At the r²SCAN level, Ge3Si (P3m1) (+2% biaxial strain in the (0001) plane) shows an E(ε) − E(0) of 10.06 meV/atom and an average in-plane stress (σxx + σyy)/2 (tensile > 0) of 3.683 GPa.
According to PET-MAD-S 1.6 (machine-learned potential), MgAgAs-type TiPtGe ((110)-plane biaxial strain: -1.5%) has a cell volume per atom of 17.2 A^3/atom.
At the r²SCAN+D3(BJ)-ATM level, ordered ScTe0.5S0.5 (R3m) shows a cell volume per atom of 20.8 A^3/atom.
According to PBEsol, Zr2RuHg (P4/mmm) has a N(E) within ~0.2 eV of EF of 0.710 states/eV per atom, an average Fermi velocity of 3.523 10⁵ m/s, a polycrystalline shear modulus in the Voigt-Reuss-Hill approximation of 43.92 GPa, a Hill-averaged Young's modulus of 119.7 GPa, a C11 of 224.2 GPa and a C12 of 102.2 GPa.